{"compound": "α-quartz SiO2", "space_group": "P3221", "system": "C on Si's site next to S on O's site, charge -1, spin 1/2, about C1 symmetry, nucleus: Si with 4 O at 1.60 to 1.62 Å, 2.92 Å from the atom with the most spin", "method": "DD-PBE0 on HSE06 geometries", "remark": "a lower, rearranged state exists; the isotropic part lacks core polarization", "²⁹Si a_iso [MHz]": -29.1, "anisotropic ²⁹Si hyperfine constant b (A∥ = a + 2b) [MHz]": -2.88}
{"compound": "Si", "system": "Au_Si-Naᵢ, charge -1, spin 1/2, about C1 symmetry, nucleus: Si with 4 Si at 2.36 to 2.37 Å, 3.84 Å from the atom with the most spin", "method": "DD-PBE0 on HSE06 geometries", "remark": "the isotropic part lacks core polarization", "²⁹Si a_iso [MHz]": -26.1, "anisotropic ²⁹Si hyperfine constant b (A∥ = a + 2b) [MHz]": -4.11}